DFT results

| Formula | Space group | Functional | Average plasma frequency [eV] |
|---|---|---|---|
| orthorhombic Bi₃Rh | Pnma | r2SCAN+D4, from the Fermi surface | 3.36 |
| hexagonal Ga₂Mg₆Ni | P-62m | PBE, from the Fermi surface | 5.23 |
| orthorhombic AuBrTe₂ | Cmcm | r2SCAN+rVV10, from the Fermi surface | 1.40 |
| Ca6Tl5F2 | I4/mmm | r2SCAN+rVV10, from the Fermi surface | 5.09 |